Simulation summary

## α-PbO2-type SnO₂, (001) surface, 13.1 Å film
LDA results
remark: doubtful: it includes the strain energy of another functional's geometry
surface energy γ: 1.84 J/m²

## 3C-SiC (F4̄3m), (110) surface, 18.6 Å film, hydrogen-capped
PBE results
z_max − z_min of the non-H nuclei in the slab: 17.00 Å
shortest distance between non-H atoms: 1.874 Å

## Al1 Co3 Pt2 (P2/m)
PBEsol results
N(E) within ~0.4 eV of E_F: 1.215 states/eV per atom
spin polarization around the Fermi energy: -62.65 %
largest on-site spin moment: 1.642 Bohr magnetons

## B6 La1 (Pm3̄m), neutral B vacancy defect (Vac(B)), 28-atom cell
SCAN results
N(E) within ~0.4 eV of E_F: 0.160 states/eV per atom

## ordered Mg₀.₅Zn₀.₅O (Ama2)
MACE-MPA-0 (machine-learned potential) results
V/N: 12.8 Å³ per atom

## CsCl-type YCu
r²SCAN results
length of lattice vector a: 3.463 Å
theoretical density: 6.098 g/cm3
average nearest-neighbour interatomic distance: 2.999 Å
average distance from Cu to its 8 nearest neighbors: 2.999 Å
lab value: a = 3.477 Å (CsCl type)

## half-Heusler TiCoSb (F4̄3m), neutral Ti on the Sb site (Ti(Sb)), 24-atom cell
r²SCAN results
remark: doubtful
net magnetic moment of the simulation cell (spin only): 1 Bohr magnetons

## GeCSi6 (Pm)
PET-OMAD-S (machine-learned potential) results
V/N: 17.4 Å³ per atom

## ilmenite NiTiO₃
r²SCAN results
remark: not the ground state
theoretical band gap: 2.16 eV

## ordered Ge₀.₂₅Si₀.₇₅ (R3m), Sb substituting for Ge (Sb(Ge)), 1 in 7
PBEsol results
remark: doubtful: the k-points may have missed a band edge, or a crossing of bands
theoretical largest energy gap near the Fermi level: 0.419 eV
theoretical HOMO-LUMO gap: 0.000 eV

## GeSiCSn (P3m1)
PBE results
E_f: 0.42 eV per atom

## Cs₂AgBiCl₆ double perovskite (Fm3̄m), Ti substituting for Bi (Ti(Bi)), 1 in 4
HSEsol results
remark: doubtful: the step to a band edge, which was taken from another method's bands, may not hold here
theoretical largest energy gap near the Fermi level: 2.704 eV
theoretical HOMO-LUMO gap: 2.704 eV
lab value: undoped Cs2AgBiCl6 (double perovskite, Fm-3m): band gap 2.77 eV